First-principles data

Formula  Symmetry  System  Method  Remark  Surface energy [J/m2]
TiMoSi4  C2/m  (100) surface, 13.5 Å film  HSE  doubtful: it includes the strain energy of another functional's geometry  1.36
InCu5 (10-10) surface  P-62m  15.9 Å film  MACE-MPA-0 (machine-learned potential)  -  1.38
Fe7Mn (010) surface  Cmmm  9.8 Å film  MEAM (force field)  -  2.25
AlPt5 (10-10) surface  P-62m  12.4 Å film  MEAM (force field)  -  2.16
CuMgAs (11-20) surface  P3m1  6.2 Å film  r²SCAN  -  0.81
AlIrMnNb (110) surface  F-43m  10.7 Å film  GGA-PBEsol  -  2.53
PdMoHf4 (110) surface  P4/mmm  7.0 Å film  MACE-MPA-0 (machine-learned potential)  -  1.76
Ir2Co  I4/mmm  (101) surface, 10.3 Å film  HSE  doubtful: it includes the strain energy of another functional's geometry  2.69
NiCuSrP2 (100) surface  I-4m2  10.0 Å film  SevenNet-l3i5 (machine-learned potential)  -  0.70
ordered Ta0.25Nb0.75As0.5P0.5 (010) surface  Cm  8.4 Å film  GGA-PBEsol  -  2.76
AlGa2Mg3 (010) surface  Ibam  14.2 Å film  r2SCAN+SOC  doubtful: it includes the strain energy of another functional's geometry  0.72
GaIrSc (100) surface  Pnma  12.6 Å film  r2SCAN+rVV10  doubtful: it includes the strain energy of another functional's geometry  1.81
Cu3Mg3Ca (0001) surface  P63/m  8.4 Å film  SG4  doubtful: it includes the strain energy of another functional's geometry  0.92
Cu2Pd6Ge (10-10) surface  P-62m  18.8 Å film  HSE03  doubtful: it includes the strain energy of another functional's geometry  1.26
ZrSSe (010) surface  Pnma  7.7 Å film  r²SCAN  -  0.74
Ga2Mg4N (110) surface  I41/amd  4.5 Å film  HSE  doubtful: it includes the strain energy of another functional's geometry  1.12
HfEuS3 (001) surface  Pnma  12.9 Å film  HSE  doubtful: it includes the strain energy of another functional's geometry  0.63
Mg3Ge2 (100) surface  P43212  10.6 Å film  HSE  doubtful: it includes the strain energy of another functional's geometry  0.62
Y3AsS2 (100) surface  Immm  3.9 Å film  HSE  doubtful: it includes the strain energy of another functional's geometry  1.15
Al5V (10-10) surface  P6322  8.4 Å film  MACE-MPA-0 (machine-learned potential)  -  1.59
lithium metasilicate (Li2SiO3)  Cmc21  (110) slab, 14.0 Å film  r²SCAN  -  1.09
Y2ScIn2  P4/mbm  (100) surface, 15.6 Å film  r²SCAN  -  1.41
RuZr2Ge2 (100) surface  P4/mbm  9.7 Å film  HSE  doubtful: it includes the strain energy of another functional's geometry  2.15
SrTaF7  P21/m  (010) surface, 3.6 Å film  PET-MAD-S 1.6+D3(BJ) (machine-learned potential)  -  0.48